Computed values

| Crystal | Space group | Case | Theory | Remark | Result |
|---|---|---|---|---|---|
| Mg2Ru2P | P4/mbm | - | HSE06 | - | cell volume per atom 15.4 Å3/atom |
| Sc$_{3}$AgIn$_{2}$ | P4/mmm | - | r2SCAN | - | ΔE$_{f}$ -0.47 eV/atom |
| BaMg$_{2}$O$_{3}$ | Immm | (100) in-plane biaxial strain of +0.8% | PBEsol | without LO-TO splitting | top zone-centre optical mode 504 cm-1 |
| AlB2N3 | P-4m2 | - | PET-OMAD-S (machine-learned potential) | - | cell volume per atom 7.3 Å3/atom |
| TaMo$_{6}$ | R$\bar{3}$m | - | HSE06 | - | electronic density of states near the Fermi level (within about 0.2 eV) 0.344 states/eV per atom |
| Ru$_{5}$Cu$_{3}$ | P$\bar{6}$m2 | - | PBEsol | - | electronic density of states near the Fermi level (within about 0.2 eV) 0.701 states/eV per atom; Hill shear modulus 122.5 GPa; Hill-averaged Young's modulus 316.6 GPa; elastic stiffness constant C$_{11}$ 471.8 GPa; elastic stiffness constant C$_{12}$ 176.8 GPa; elastic stiffness constant C$_{13}$ 145.2 GPa |
| TaIr$_{2}$In | Fm$\bar{3}$m | - | HSE06 | - | electronic density of states near the Fermi level (within about 0.2 eV) 0.857 states/eV per atom; average Fermi velocity 3.277 10⁵ m/s |
| LiH$_{3}$SO | C2/m | - | r2SCAN-L | doubtful: it includes the strain energy of another functional's geometry | mixing energy relative to LiH$_{3}$O$_{2}$ and LiH$_{3}$S$_{2}$ in the C2/m structure 71.26 meV per atom |
| CaIrGaMg | R3m | - | PET-OMAD-S (machine-learned potential) | - | bulk elastic modulus 46 GPa |
| SnMgSeTe | P63mc | - | rVV10 | - | minimum optical phonon frequency ω$_{min}$ at the Γ point (imaginary modes negative) 15.98 cm-1 |
| Fr$_{2}$CdH$_{4}$ | I4/mmm | - | HISS | - | cell volume per atom 21.4 Å3/atom |
| VMnAl$_{2}$ | F$\bar{4}$3m | - | PET-OMat-S (machine-learned potential) | - | isotropic aggregate V$_{P}$ 6.523 km/s; speed of sound (shear waves, polycrystal) 3.250 km/s; Debye temperature (elastic) 461.6 K |
| CmNi$_{2}$ | Fd$\bar{3}$m | - | BLYP | - | electronic density of states near the Fermi level (within about 0.2 eV) 0.495 states/eV per atom; maximum local spin moment 6.594 Bohr magnetons |
| Ga$_{4}$SiGe$_{3}$P$_{4}$ | Cm | - | r2SCAN | - | cell volume per atom 20.9 Å3/atom |
| BiCuO$_{2}$ | P6$_{3}$/mmc | - | HSE06 | - | calculated smallest direct gap 2.688 eV |
| ScSiTe$_{3}$ | P$\bar{3}$1m | - | DD-r2SCANH | - | calculated smallest direct gap 1.750 eV |
| YScNi$_{2}$Al$_{4}$ | Amm2 | - | r2SCAN | - | electronic density of states near the Fermi level (within about 0.2 eV) 0.424 states/eV per atom |
| Mo$_{2}$GeSi$_{3}$ | P4/nmm | - | WC | - | electronic density of states near the Fermi level (within about 0.4 eV) 0.146 states/eV per atom |
| P2Se | P21/m | -0.75% biaxial strain in the (001) plane | HSE06+D3(BJ) | - | calculated energy band gap 0.53 eV |
| SrAgBi | P6$_{3}$/mmc | - | MACE-MPA-0+D3(BJ) (machine-learned potential) | - | ΔE$_{f}$ -0.62 eV/atom |
| Au$_{3}$SnBi$_{2}$ | I4/mmm | - | r2SCAN+SOC | - | ΔE$_{f}$ 0.03 eV/atom |
| KIn$_{4}$I$_{5}$ | I4/m | - | r2SCAN+rVV10 | - | ΔE$_{f}$ -0.91 eV/atom |
| TiMo$_{2}$AlN$_{4}$ | P3m1 | - | r2SCAN | - | ΔE$_{f}$ -0.89 eV/atom |
| Rh$_{2}$CuAl | P4/mmm | - | r2SCAN | - | D$_{calc}$ 9.520 g/cm^3; mean nearest-neighbor separation 2.560 angstrom; unit-cell edge length a 4.176 angstrom; length of lattice vector c 2.964 angstrom; ⟨d⟩ from the Cu site to its 8 NNs 2.560 angstrom |